transition-state theory on rev-vdW-DF2//r²SCAN+rVV10 run on a-SiO2 (4.1 OH/nm²), reaction [C4H10O3P]* + Ru(tmm)(CO)3 → [C4H10O3P]Ru(tmm)(CO)2* + CO (Ru(tmm)(CO)3 = tricarbonyl(trimethylenemethane)ruthenium) at a full inhibitor layer of butylphosphonic acid (bound by BuPO3H2 + OH* → PC4H10O3* + H2O; 3.4 per nm²), 1.45 nm² cell, gas at 10 Pa (remark: not checked against measurements; one patch of a glass that a learned potential made; the slab has a lower form; with estimated vibrations) finished: Arrhenius activation energy of the gaseous product's desorption step, 250 °C = 0.27 eV, common logarithm of k_des in s⁻¹ for the volatile product at 250 °C = 12.5
transition-state theory on rev-vdW-DF2//r²SCAN+rVV10 run on a-Al2O3 (7.2 OH/nm²), reaction CH3O3S* + H2 → MeSO3H + H* at a full inhibitor layer of methanesulfonic acid (bound by MeSO3H + OH* → CH3SO3* + H2O; 3.6 per nm²), 1.11 nm² cell, gas at 10 Pa (remark: r2SCAN+rVV10 missed its lab check on layers' densities and losses; one patch of a glass that a learned potential made; the reference surface relaxed to a lower form; the slab has a lower form) finished: Arrhenius activation energy of the gaseous product's desorption step, 250 °C = 0.99 eV, common logarithm of k_des in s⁻¹ for the volatile product at 250 °C = 8.4